crystal  space group  system  method  mean distance to the closest neighbouring atom [Å]  z_max − z_min of the slab's atomic positions [Å]  separation of the closest pair of atoms [Å]
KAgSe  P4/nmm  (100) surface, 17.8 Å film  hybrid DFT (HSE06)  2.918  16.00  2.610
VPd  Pnma  (110) surface, 7.9 Å film  DFT-PBEsol  2.421  6.940  2.136
TiVW  P4/nmm  (100) facet, d_slab = 9.3 Å  DFT (r2SCAN)  2.597  7.727  2.501
MgYPt₂Si₂  P-3m1  (11-20) facet, d_slab = 6.3 Å  DFT (r2SCAN)  2.559  4.646  2.399
Cu₂O₃  Fdd2  (010) facet, d_slab = 11.9 Å  hybrid DFT (HSE06)  1.781  10.55  1.740
CaAgGe₂  P2₁/m  (010) facet, d_slab = 8.5 Å  DFT (r2SCAN)  2.669  6.717  2.438
Au₄Al  P2₁3  (001) facet, d_slab = 6.9 Å  DFT (r2SCAN)  2.591  5.240  2.510
Hf₃Fe₂Cu  P4/mmm  (110) facet, d_slab = 8.7 Å  DFT (r2SCAN)  2.593  6.745  2.482
Y6P5As  C2/m  (010) surface, 17.9 Å film  DFT (r2SCAN)  2.796  16.20  2.707
AgAlS₂  Pna2₁  (010) facet, d_slab = 11.8 Å  hybrid DFT (HSE06)  2.297  10.98  2.129
CoNiCu2  P-6m2  (11-20) surface, 7.4 Å film  DFT (r2SCAN)  2.392  6.130  2.340
V₃Se₄  P6₃/m  (0001) facet, d_slab = 6.6 Å  DFT (r2SCAN)  2.391  5.989  2.317
CoPtPdNi  I-4m2  (100) facet, d_slab = 5.6 Å  DFT-PBEsol  2.548  3.825  2.505
LaPd₂Sn₂  C2/m  (010) facet, d_slab = 6.8 Å  DFT (r2SCAN)  2.747  6.038  2.601
RhAl3  P63/mmc  (11-20) surface, 8.5 Å film  DFT (r2SCAN)  2.479  6.587  2.369
W₃B  Cmcm  (010) facet, d_slab = 4.6 Å  DFT (r2SCAN)  2.308  3.234  2.255